Simulation summary

Formula	System	Functional	Remark	Result
clean (0001) surface of β-Si3N4	Zn atom (in C2H5Zn; bonded to C, and to 3 N and Si of the surface) of reacted ZnEt2 (split into C2H5Zn (on N and Si) and C2H5 (on Si)), coverage 0.67 per nm²	r2SCAN+rVV10	the surface is metastable, as it has a lower form; other products may be lower	d(Zn–C) 2.38 angstrom; closest Zn–N contact distance to the surface 1.95 angstrom; d_max(Zn–N_surf) 2.27 angstrom; zinc–silicon bond distance to the surface 2.53 angstrom; height z (z = 0 at the top heavy atom of the adsorbate-free surface) 0.4 angstrom
clean amorphous InGaZnO4 surface	Zn atom (in C2H5Zn; bonded to C, and to 2 O of the surface) of reacted ZnEt2 (split into C2H5Zn (on O) and C2H5 (on In)), coverage 0.86 per nm²	r2SCAN+rVV10	one small patch, and a learned potential made the glass; other products may be lower	d(Zn–C) 1.94 angstrom; zinc–oxygen bond distance to the surface 2.00 angstrom; height z (z = 0 at the top heavy atom of the adsorbate-free surface) -0.5 angstrom
adsorbate-free (111) surface of CoSi2 with Si/Co/Si as its top three atomic layers	Zn atom (in CH3Zn; bonded to C, and to Co of the surface) of reacted ZnMe2 (split into CH3Zn (on Co) and CH3 (on Si)), coverage 0.91 per nm²	r2SCAN+rVV10	other products may be lower	d(Zn–C) 1.93 angstrom; zinc–cobalt bond distance to the surface 2.36 angstrom; height z (z = 0 at the top heavy atom of the adsorbate-free surface) 1.8 angstrom
bare RuAl(110)	Zn atom (in C2H5Zn; bonded to C, and to 2 Ru of the surface) of reacted ZnEt2 (split into C2H5Zn (on Ru) and C2H5 (on Ru)), coverage 1.00 per nm²	r2SCAN+rVV10	other products may be lower	d(Zn–C) 1.96 angstrom; closest Zn–Ru contact distance to the surface 2.50 angstrom; d_max(Zn–Ru_surf) 2.56 angstrom; height z (z = 0 at the top heavy atom of the adsorbate-free surface) 2.0 angstrom